1. Mo(110): cyclo[C(CH3)CH2CH2CHCHCH]* → cyclo[C(CH3)CH2CHCHCHCH]* + H*: rev-vdW-DF2 C-H separation at the saddle point for the dissociating bond 1.48 Å, TS imaginary mode frequency with a frozen slab (absolute value) 864 cm-1, Q_ads^TS (Bader, net) -1.03 e, ΔE_ZPE‡ for the forward reaction -0.10 eV
2. the reaction dmpd* + O* → CH3C(CH2)CC(CH2)CH3* + OH* on Ru(10-11), dmpd: 2,4-dimethylpentadienyl: rev-vdW-DF2 C-H separation at the saddle point for the dissociating bond 1.45 Å, H-O separation at the saddle point for the nascent bond 1.34 Å, TS imaginary mode frequency with a frozen slab (absolute value) 1605 cm-1, Q_ads^TS (Bader, net) -1.31 e, ΔE_ZPE‡ for the forward reaction -0.15 eV
3. CHCOH* → CCOH* + H* on Ir(211): rev-vdW-DF2 C-H separation at the saddle point for the dissociating bond 1.51 Å, TS imaginary mode frequency with a frozen slab (absolute value) 791 cm-1, Q_ads^TS (Bader, net) -0.40 e, ΔE_ZPE‡ for the forward reaction -0.15 eV
4. the reaction RhCp(CO)2* + O* → Rh(cyclo[CCHCHCHCH])(CO)2* + OH* on Rh(111) precovered with 10.2 O per nm², 1.57 nm² cell: rev-vdW-DF2 C-H separation at the saddle point for the dissociating bond 1.35 Å, H-O separation at the saddle point for the nascent bond 1.23 Å, TS imaginary mode frequency with a frozen slab (absolute value) 1194 cm-1, Q_ads^TS (Bader, net) -0.27 e, ΔE_ZPE‡ for the forward reaction -0.16 eV
5. CH3C(C)CH* → CH3C(C)C* + H* on Ni(111): rev-vdW-DF2 C-H separation at the saddle point for the dissociating bond 1.79 Å, TS imaginary mode frequency with a frozen slab (absolute value) 717 cm-1, Q_ads^TS (Bader, net) -0.77 e, ΔE_ZPE‡ for the forward reaction -0.13 eV
6. the reaction CH3O* → HCHO* + H* on Si-terminated C54-TiSi2(111): rev-vdW-DF2 C-H separation at the saddle point for the dissociating bond 1.79 Å, TS imaginary mode frequency with a frozen slab (absolute value) 473 cm-1, Q_ads^TS (Bader, net) -1.45 e, ΔE_ZPE‡ for the forward reaction -0.17 eV
7. CH3NCH2* → CH2NCH2* + H* on Cu(111): rev-vdW-DF2 C-H separation at the saddle point for the dissociating bond 1.65 Å, TS imaginary mode frequency with a frozen slab (absolute value) 992 cm-1, Q_ads^TS (Bader, net) -0.43 e, ΔE_ZPE‡ for the forward reaction -0.20 eV
8. surface reaction CH3CH2CH_ads → CH3CH2C_ads + H_ads on CoSi(100), Co/Si termination: rev-vdW-DF2 C-H separation at the saddle point for the dissociating bond 1.63 Å, TS imaginary mode frequency with a frozen slab (absolute value) 598 cm-1, Q_ads^TS (Bader, net) -0.96 e, ΔE_ZPE‡ for the forward reaction -0.13 eV